crystal	space group	system	theory	remark	result
RuNiAl2	P4mm, no. 99	tin replacing aluminum (site 4 of 6), 8.33% Sn substitution	PBE	-	lattice parameter a 3.024 Å; unit-cell edge length c 17.32 Å; average bond length at the dopant site (14 nearest neighbors) 2.796 Å; ΔV/V (per-atom volumes) 2.332 %
Sc2InN3	I4/mmm	(110) surface, 9.1 Å film	PBEsol	-	calculated direct gap E_g,dir 1.176 eV
In2Al3P2As3	Cm	neutral As-on-In antisite (next to 3 As and 1 P), 30-atom cell	PBEsol	-	calculated largest spacing between adjacent energy levels near the Fermi level 0.376 eV; calculated electronic gap between occupied and empty levels 0.376 eV
Al4PAs3	Pmm2, no. 25	-	r2SCAN	-	calculated largest spacing between adjacent energy levels near the Fermi level 1.657 eV; calculated electronic gap between occupied and empty levels 1.657 eV
HfTiGeSi3	C2, no. 5	neutral boron in an interstitial position, 36 atoms per supercell, pure elements as reference	PBE	doubtful: it includes the strain energy of another functional's geometry	energy of formation 0.85 eV
2H-VS2	-	isolated sheet, 4-layer	vdW-DF	-	E_vac − E_F 5.92 eV
PtSeTe(11-20) slab	P3m1, no. 156	film thickness 9.8 Å	PBE	-	calculated E_gap 0.00 eV
Al5P3Sb2(11-20) slab	R3m, no. 160	film thickness 4.1 Å	PBE	-	IP 5.58 eV